{"formula": "α-Al2O3", "sg": "R-3c", "case": "La at the Al position, lowest formation energy configuration for each q", "xc": "HSEsol", "remark": "not checked against measurements", "relaxation volume (charge +1, Fermi level at the valence band top) [Å³]": 17.8, "relaxation volume (charge +1, Fermi level at the conduction band bottom) [Å³]": 25.8}
{"formula": "cubic Y2O3", "sg": "Ia-3", "case": "Ca-F pair (Ca_Y–F_O), lowest formation energy configuration for each q", "xc": "HSE06", "remark": "not checked against measurements", "relaxation volume (charge +1, Fermi level at the valence band top) [Å³]": 4.3, "relaxation volume (charge +1, Fermi level at the conduction band bottom) [Å³]": 8.9}
{"formula": "zinc-blende GaAs", "case": "Si-Si pair (Si_As–Si_As), lowest formation energy configuration for each q", "xc": "HSE06", "relaxation volume (charge 0) [Å³]": -1.5, "slope of the formation energy with tensile biaxial strain in the (001) plane (charge 0, minimum over orientations) [meV/%]": -27, "slope of the formation energy with tensile biaxial strain in the (001) plane (charge 0, maximum over orientations) [meV/%]": 78, "slope of the formation energy with tensile strain under uniaxial stress along [110] (charge 0, minimum over orientations) [meV/%]": -33, "slope of the formation energy with tensile strain under uniaxial stress along [110] (charge 0, maximum over orientations) [meV/%]": 109}
{"formula": "monoclinic AlAu", "sg": "P2_1/m", "case": "O-vacancy pair (O_i–V_Al), Al vacancy at Wyckoff 2e, nearest Au neighbor at 2.61 Å, β = 92°", "xc": "r2SCAN", "remark": "only metastable, as the same atoms are lower as a pair", "relaxation volume (240-site supercell) [Å³]": 4.6, "distance from the defect atom to the nearest Al atom [Å]": 1.75, "distance from the O defect atom to the center of the vacant site [Å]": 1.59, "Bader charge of the O defect atom [e]": -1.59}